Simulation summary

otherwise H-terminated Si(001)-2×1, band of the antisymmetric Si-H stretch of SiH3 bonded to Si (4 modes per cell) at the reacting site after the step Si2H6(g) → SiH3* + SiH3* (at the two atoms of one dimer (bare Si and bare Si)), 2.4 nm² cell by GGA-PBEsol (remark: not checked against measurements; the product may have lower forms; rough, from few k-points) -> infrared intensity (per cell, summed over both in-plane directions) 330 km/mol
OH-terminated amorphous SiO2 (4.1 OH nm⁻²), band of the bend of OH bonded to Si (mixed with the Si-O stretch of OH bonded to Si; motion of the slab's own bonds; one mode per cell) at the reacting site before the step O-H* + SiMe3(OEt) → O-SiMe3* + EtOH, 1.5 nm² cell by GGA-PBEsol (remark: not checked against measurements; one small patch, and a learned potential made the glass; less sure, as it couples to atoms that were held; rough, from few k-points) -> infrared intensity (per cell, summed over both in-plane directions) 360 km/mol
β-Si3N4(0001) with 6.0 OH and 6.0 NH per nm², band of the bend of NH bonded to two Si (mixed with the antisymmetric Si-N stretch of NH bonded to two Si; the higher in wavenumber of 2 such; 9 modes per cell), 1.5 nm² cell by GGA-PBEsol (remark: not checked against measurements; rough, from few k-points) -> infrared intensity (per cell, summed over both in-plane directions) 1800 km/mol